Calculated properties

zinc-blende ZnSe, La_Zn, using elemental reference phases for the atomic chemical potentials / rev-vdW-DF2 with HSE06 band edges (remark: not converged with the cell's size; not checked against measurements) / formation energy for E_F in the middle of the band gap -1.35 eV / stable charge state q at midgap E_F 1 e